Calculated properties

| crystal | symmetry | method | atomic volume [Å³/atom] |
|---|---|---|---|
| In2AlGaSe4 | P1 | DFT (PBEsol) | 25.8 |
| HfSe₅ | Cmcm | rev-vdW-DF2 | 25.9 |
| Sr₅CaO₆ | C2/m | r2SCAN meta-GGA | 16.6 |
| BaSr₃Sb₂O | I4mm | r2SCAN meta-GGA | 32.1 |
| InPS₃ | Immm | SevenNet-l3i5 (machine-learned potential) | 26.7 |
| CaMg₅AlIn | C2/c | HISS | 23.9 |
| Fr3HBr2 | P-3m1 | PET-MAD-S 1.6 (machine-learned potential) | 43.3 |
| Nb₂Fe₃Al | P6₃/mmc | HSE06 hybrid DFT | 14.6 |
| AsTe | Fm3̄m | HSE06 hybrid DFT | 25.2 |
| Mn₅Co₂ | C2/c | DFT (PBEsol) | 10.1 |
| Ag₂In₂Sn | P4/mbm | MACE-MPA-0 (machine-learned potential) | 23.2 |
| Pt3RhNi2Al6 | I4mm | r2SCAN+rVV10 | 13.3 |
| MnGa₁₂ | Im3̄ | r2SCAN meta-GGA | 17.0 |
| Mg2Ga2Al3 | C2/m | r2SCAN meta-GGA | 18.2 |
| Ru₃Co₂RhAl₆ | Cmmm | PET-OMat-S (machine-learned potential) | 13.0 |
| VW2Pd12 | I4/m | r2SCAN meta-GGA | 14.7 |